Q: What does r²SCAN+D3(BJ) give for a two-dimensional (2D) nanosheet of rhombohedral zirconium(IV) sulfide [R-3m] (2-layer slab)?
A: The cleaving energy is 0.33 J/m^2.